When Li2Nd2O10Ti3 (space group P21/c) is calculated with HSE06 (remark: 4f levels left out), the calculated E_gap is 4.0 eV. In the lab, Li2Nd2O10Ti3 (I4/mmm) shows a band gap of 3.65 eV (powder).
We ran r²SCAN+rVV10 on RaCdBiP (space group P4/nmm) and found that its magnetic moment per atom is 0.0 μB/atom.
We ran PBEsol on ordered Ba0.5Sr1.5Pt (space group R3m) and found that its cell volume per atom is 38 Å³ per atom.
We ran r²SCAN+rVV10 on BiSeI (space group Pnma) and found that its calculated Kane energy at the minimum direct band gap is 0.91 eV and its calculated absorption onset relative to the band gap is 0.07 eV.
When Au2RbSb2Sr (space group P-3m1) is calculated with r²SCAN+rVV10, the volumetric mass density is 7.26 g/cm3, the energy above the lowest-energy combination of other phases is 2 meV per atom, the E_coh is 3.40 eV atom⁻¹ and the total DOS at the Fermi energy is 0.21 per eV per atom.
When NbIrSn (space group F-43m) is calculated with r2SCAN, the cell volume per atom is 20 Å³ per atom.
When Na2Sb2Sn (space group I-42d) is calculated with r2SCAN, the volumetric mass density is 4.14 g/cm3, the energy above the lowest-energy combination of other phases is 30 meV per atom and the E_coh is 2.45 eV atom⁻¹.
When Br2IrO (space group Immm) is calculated with vdW-DF3-opt2, the magnetic moment per atom is 0.0 μB/atom.
We ran r2SCAN on Mo2NNb (space group P4/nmm) and found that its volumetric mass density is 9.39 g/cm3, its energy above the lowest-energy combination of other phases is 7 meV per atom, its E_coh is 6.29 eV atom⁻¹ and its total DOS at the Fermi energy is 0.30 per eV per atom.
We ran linear response in PBEsol on Ga2Li3 (space group R-3m) and found that its λ_ep is 0.34.
When Na6BiTeF (space group Cmcm) is calculated with r2SCAN, the ΔE_f is -1.2 eV atom⁻¹.
We ran PBEsol on HHf (space group R-3m) and found that its electrical resistivity of a square nanowire 8 nm wide at 300 K is 46.0 μΩ cm.
We ran at 800 nm, r²SCAN carried to HSE06's gap by Miller's rule on Rb2(IO3)(NO3) (space group Pc) (wavelength: 800) and found that its maximum phase-matched effective nonlinear coefficient at 800 nm is 5.07 pm/V, its phase-matched figure of merit d_eff²/n³ at 800 nm is 5.11 pm²/V², its powder-averaged SHG coefficient at 800 nm is 4.50 pm/V and its max. d_SHG (all polarizations parallel, λ = 800 nm) is 8.73 pm/V.
When Li2Pd (space group P6/mmm) is calculated with r2SCAN, the volumetric mass density is 4.79 g/cm3, the energy above the lowest-energy combination of other phases is -22 meV per atom and the total DOS at the Fermi energy is 0.23 per eV per atom.
We ran linear response in r²SCAN on GeHf3Ir3Si2 (space group P-62m) and found that its λ_ep is 0.62.
When AgCl6MgY (space group P312) is calculated with HSE06, the calculated lowest direct bandgap is 5.33 eV.
When Mn3S2Se (space group Imm2) is calculated with r²SCAN+rVV10, the CBM effective mass is 2.01 m_e.
When Cl5In2NO2 (space group Amm2) is calculated with rev-vdW-DF2, the cell volume per atom is 23 Å³ per atom.
We ran r²SCAN+rVV10 on H4Li2Pt (space group I4/mmm) and found that its magnetic moment per atom is 0.0 μB/atom.
We ran r2SCAN on CaZn2Al3 (space group P6/mmm) and found that its width of the energy window where the principal components of Re ε differ in sign is 0.00 eV, its C* value in CIELAB colour space is 5, its perceptual lightness L* is 85, its colour coordinate a* is 4, its yellowness (b*) is -3 and its plasma energy (minimum over polarisation directions) is 6.53 eV.
When AgBiCdF6 (space group P-6) is calculated with r²SCAN+rVV10, the volumetric mass density is 7.80 g/cm3, the energy above the lowest-energy combination of other phases is -8 meV per atom and the E_coh is 3.68 eV atom⁻¹.
When La4PdTl12 (space group Im-3m) is calculated with r2SCAN (remark: metallic, and in good metals electrons carry most of the heat), the average sound velocity v_m is 1.74 km s⁻¹, the max. P-wave velocity V_P over all directions is 2.90 km s⁻¹, the min. single-crystal sound speed (all directions) is 1.51 km s⁻¹, the characteristic acoustic impedance of the polycrystalline material is 31.5 MRayl and the amorphous limit of the lattice thermal conductivity at 300 K from the Cahill model is 0.36 W/(m·K).
When Ac2Ba5Nb16O40 (space group Pm) is calculated with r2SCAN, the ΔE_f is -3.0 eV atom⁻¹.
When O3RaTa (space group Pm-3m) is calculated with r²SCAN, for the best-conducting or the mean polarisation, the lowest plasmon excitation energy (polarization-averaged or polarized along the best-conducting direction) is 2.21 eV.